Simulation summary

Si3O4N2H2 in I-42d, #122 | the RPA on the volume (on r2SCAN's orbitals) | RPA equilibrium volume: 12.03 Å3/atom
AgCsI2 in Cmcm, #63 | the RPA on the volume (on r2SCAN's orbitals) | RPA equilibrium volume: 39.92 Å3/atom
Mo3VNa2K2O12 in P4mm, #99 | the RPA on the volume (on PBEsol's orbitals) | RPA equilibrium volume: 11.66 Å3/atom
Mg4B3H4O6F in P2, #3 | the RPA on the volume (on r2SCAN's orbitals) | RPA equilibrium volume: 13.46 Å3/atom